DFT results

Ti4N3 (I4/mmm), (100) surface, 8.4 Å film / HISS / E_vac − E_F: 2.62 eV